compound, system, functional, Bader charge on the reacting Si atom in the transition state [e], Bader charge on the reacting H atom in the transition state [e]
low-cristobalite SiO2(101) with 4.9 single silanol groups per square nanometre, "reaction O-SiH2(NEt2)* + O3 → O-SiH(NEt2)(OOOH)* (oxidant's insertion; following O-H* + SiH2(NEt2)2 → O-SiH2(NEt2)* + HNEt2; the grafted Si is bonded to one O of the surface), periodic surface cell, 1.63 nm²", r2SCAN+rVV10, 2.95, -0.34